First-principles data

Crystal, Symmetry, Theory, Result
Be4ZnSiC4, P-4m2, r²SCAN, calculated density 3.37 g/cm³; E_hull (compound itself excluded from the hull) 462 meV/atom; cohesive energy Ec 4.94 eV/atom; N(EF) 0.36 per eV per atom
CsFe4Te4, Imm2, r²SCAN, calculated density 5.01 g/cm³; E_hull (compound itself excluded from the hull) 25 meV/atom; cohesive energy Ec 3.52 eV/atom
HfNb4N, P4/nmm, r²SCAN, calculated density 9.73 g/cm³; E_hull (compound itself excluded from the hull) 35 meV/atom; cohesive energy Ec 6.75 eV/atom; N(EF) 0.86 per eV per atom
Ti3Nb2CN4, P-3m1, r²SCAN, calculated density 6.57 g/cm³; E_hull (compound itself excluded from the hull) 12 meV/atom; cohesive energy Ec 6.92 eV/atom; N(EF) 0.31 per eV per atom